First-principles data

Within EAM (force field), the hexagonal AgCo3(11-20) surface (P-6m2, #187) (7.7 Å thin film) is found to have a γ_surf of 1.6 J m⁻². the tetragonal Ca4Mg(001) surface (P-421c, #114) (7.7 Å thin film) was studied in GGA-PBEsol, where its γ_surf equals 0.6 J m⁻². Within PET-OMat-S (machine-learned potential), the rhombohedral Co5NiRu(11-20) surface (R3m, #160) (3.8 Å thin film) is found to have a γ_surf of 2.5 J m⁻². Within HSE, the tetragonal Co2NiTa(100) surface (I-4m2, #119) (5.4 Å thin film) (remark: doubtful: it includes the strain energy of another functional's geometry) is found to have a γ_surf of 2.5 J m⁻². the orthorhombic BiCaPd(100) surface (Pnma, #62) (7.4 Å thin film) was studied in GGA-PBEsol, where its γ_surf equals 0.9 J m⁻². Within r²SCAN+SOC, the tetragonal Ru4V5W(110) surface (P4/mmm, #123) (4.2 Å thin film) (remark: doubtful: it includes the strain energy of another functional's geometry) is found to have a γ_surf of 2.6 J m⁻². the rhombohedral elemental ruthenium(0001) surface (R-3m, #166) (17.1 Å thin film) was studied in r²SCAN, where its γ_surf equals 2.7 J m⁻². the tetragonal PbYb(101) surface (P4/mmm, #123) (13.8 Å thin film) was studied in HSE (remark: doubtful: it includes the strain energy of another functional's geometry), where its γ_surf equals 0.5 J m⁻². the tetragonal SScZr(100) surface (P4/nmm, #129) (3.6 Å thin film) was studied in MACE-MPA-0 (machine-learned potential), where its γ_surf equals 1.1 J m⁻². the monoclinic Ni3Se4Te2(010) surface (C2/m, #12) (7.3 Å thin film) was studied in DFT-LDA (remark: doubtful: it includes the strain energy of another functional's geometry), where its γ_surf equals 0.8 J m⁻². the orthorhombic BiIn2Te(001) surface (Cmcm, #63) (6.1 Å thin film) was studied in HSE (remark: doubtful: it includes the strain energy of another functional's geometry), where its γ_surf equals 0.1 J m⁻². the wolframite indium orthotantalate(001) surface (5.2 Å thin film) was studied in DFT-LDA (remark: doubtful: it includes the strain energy of another functional's geometry), where its γ_surf equals 1.5 J m⁻². Within r²SCAN, the orthorhombic Rh2Ti(100) surface (Cmmm, #65) (7.6 Å thin film) is found to have a γ_surf of 2.6 J m⁻². Within HSE, the orthorhombic Au3Bi2Sb(100) surface (Cmcm, #63) (6.8 Å thin film) (remark: doubtful: it includes the strain energy of another functional's geometry) is found to have a γ_surf of 0.5 J m⁻². the hexagonal Mg3Pd2RuSn3(10-10) surface (P-62m, #189) (6.6 Å thin film) was studied in r²SCAN, where its γ_surf equals 1.1 J m⁻². Within r²SCAN, the (110) surface of ZrTiNbN3 (I4mm) (4.4 Å film) is found to have a γ_surf of 1.4 J m⁻².